First-principles data

amorphous Hf93La7 oxide
functional: r2SCAN+rVV10
remark: a learned potential made the glass; this method failed its lab check; its conductivities tend to be low
AF thermal conductivity at room temperature: 0.850 W/(m K)
thermal diffusivity coefficient at room temperature: 0.339 mm²/s

amorphous Ti₀.₈₂Ba₀.₁₈Ox
functional: r2SCAN+rVV10
remark: a learned potential made the glass; this method failed its lab check; its conductivities tend to be low
AF thermal conductivity at room temperature: 0.922 W/(m K)
thermal diffusivity coefficient at room temperature: 0.385 mm²/s